First-principles data

crystal, system, method, remark, q (stable for all EF in the 1L-MoS2 gap) [e]
interstitial H near the interface of h-BN on monolayer MoS2, "0.5 Å into the h-BN from interface 1, bonded to 1 N at charge +1, bonded to 1 S at charge -1", TASK, one site in one model; shallow levels aren't counted, 1
"dangling bond on an O atom bonded to two Al, near the interface between amorphous Al2O3 and 1L MoS2", "z = 1.8 Å into amorphous Al2O3, with z = 0 at interface 1", TASK, one site in one model; shallow levels aren't counted, -1